Experimentally, CdSe (phase not stated) has a band gap of 1.8 eV (300 K, direct; wurtzite or zinc blende not distinguished). DD-RSH-CAM predicts that cadmium selenide (R3m) has a theoretical width of the largest electronic gap close to E_F of 1.963 eV and a theoretical energy gap between occupied and unoccupied states of 1.963 eV.
MS1 predicts that the (110) surface of ZnSiSb2 (I-42d) (10.7 Å film) (remark: doubtful: it includes the strain energy of another functional's geometry) has a surface energy per unit area of 0.6 J/m2.
r²SCAN predicts that the point defect Hf_{Zr} in zirconium zinc nitride (Zr₃Zn₃N) (Fd3̄m) (on 1 of 12 sublattice sites) has a N(E) within ~0.4 eV of E_F of 0.600 states/eV per atom.
PBEsol gives the point defect Au_{Si} in zinc-blende Si₀.₅Ge₀.₅ (F4̄3m) (6.25% Au doping) (remark: doubtful: the moment doesn't fit the electron count, so bands are partly filled on this k-mesh) a net spin magnetisation per cell of 0.696 μ_B and a largest single-site spin moment (m_max) of 0.073 μ_B.
TM predicts that Pb₄SnS₂Se₃ (Cm) (remark: doubtful: it includes the strain energy of another functional's geometry) has a formation energy of -0.5 eV atom⁻¹.
v2-sregTM predicts that the (110) surface plane of Co₃Cu₂Al₈ intermetallic (Cmmm) (film thickness 13.1 Å) has a N(E) within ~0.2 eV of E_F of 0.427 states/eV per atom.
LDA predicts that the neutral point defect V_{Sn} (site 1 of 2) in Ti₁₂InSn₃ intermetallic (Pmmm) (32-atom supercell, referenced to the pure elements) (remark: doubtful: it includes the strain energy of another functional's geometry) has a formation energy of 4.7 eV.
PBEsol predicts that the (100) surface of Sc4CNO2 (I4/mmm) (6.7 Å film) has a surface energy per unit area of 1.3 J/m2.
MACE-MPA-0 (machine-learned potential) predicts that the point defect Pb_{In} in InGa₅P₃As₃ (P3m1) (on 1 of 4 sublattice sites) has a substitution energy E_sub of 1.0 eV.
HSE06 predicts that the (001) surface plane of lanthanum nickel sulfide (La₂NiS) (Cmcm) (film thickness 4.1 Å) has a theoretical band gap of 0.0 eV.
PBEsol gives the point defect Se_{I} (site 2 of 2) in a sheet of Bi₂STeI₂ (on 1 of 12 sublattice sites) (remark: doubtful) an electron work function of 6.1 eV.
SG4 predicts that the neutral point defect Oᵢ in Ir₈Pt intermetallic (I4/mmm) (cell size N_atoms = 27) has a N(E) within ~0.4 eV of E_F of 1.001 states/eV per atom.
r²SCAN predicts that the (100) surface plane of Rb₂VCl₃F (Immm) (film thickness 6.3 Å) (remark: not the ground state) has a CBM depth below vacuum of 1.6 eV.
sX-LDA gives a neutral C-on-N antisite in C3N (Cmmm) (32-atom cell) (remark: doubtful) a net spin magnetisation per cell of 0.000 μ_B.
r²SCAN predicts that CrCo5As (P4/mmm) (remark: doubtful) has a unit-cell parameter a of 3.633 Å and a unit cell dimension c of 6.197 Å.
PBEsol gives a neutral Bi interstitial in Pd8In2Bi (P4/mmm) (33-atom cell) a N(E) within ~0.4 eV of E_F of 0.416 states/eV per atom.
PBEsol+DMFT predicts that iridium nickel selenide (IrNi₃Se₈) (P3̄m1) has a max. long-lived d moment (PM state) of 0.074 μ_B, a highest instantaneous on-site magnetic moment of the d electrons of 1.082 μ_B and a quasiparticle mass enhancement of 1.109.
HSE03 gives the (101̄0) surface plane of ScCo₂ intermetallic (P6₃/mmc) (film thickness 4.1 Å) (remark: doubtful) a N(E) within ~0.2 eV of E_F of 0.277 states/eV per atom.
BEEF-vdW predicts that Ag substituting for Pb (site 1 of 2) in Pb3S2Te (C2/c) (1 in 18) (remark: doubtful) has a substitution energy E_sub of 1.2 eV.
PBEsol predicts that a neutral Cr-on-Sb antisite in CrPt6Sb (P4/mmm) (32-atom cell, from the pure elements) has a formation energy of -0.3 eV.
HSE06 predicts that the (100) surface plane of MnFe₃ intermetallic (I4/mmm) (film thickness 6.9 Å) has a net magnetization of 3.1 μ_B/atom.
r²SCAN gives molybdenum cobalt silicide (MoCo₃Si₄) (R3) a unit-cell parameter a of 6.378 Å, a unit cell dimension c of 8.019 Å, a density ρ of 6.791 g/cc, a ⟨d_NN⟩ of 2.311 Å and a mean separation ⟨d⟩ between silicon and its 13 closest neighbors of 2.617 Å.
r²SCAN gives Sc2Zr2Se5S (Pm) a transverse wave speed c_T in a polycrystalline solid of 2.749 km/s and a Θ_D (elastic) of 313.3 K.
PBEsol gives the point defect Bi_{Ti} (site 6 of 7) in HfTi₇C₄N₄ (R3m) (4.76% Bi doping) a N(E) within ~0.4 eV of E_F of 0.287 states/eV per atom.